Calculated properties

Compound, Space group, measured, Theory, Remark, Theoretical Eg^dir [eV]
HfSnS2Se2, P3m1, -, DFT-PBE, -, 1.253
orthorhombic GaB3N2As2, "Pmm2, no. 25", -, DFT-PBEsol, doubtful: the gap is so narrow that the bands may be crossed or inverted, 1.030
wurtzite aluminum antimonide, -, "AlSb (zincblende, F-43m): smallest direct gap 2.22 eV", DFT-HSE06, -, 1.578
chalcopyrite copper aluminum diselenide, "I-42d, no. 122", band gap 2.67 eV (direct), GLLB-SC, -, 2.510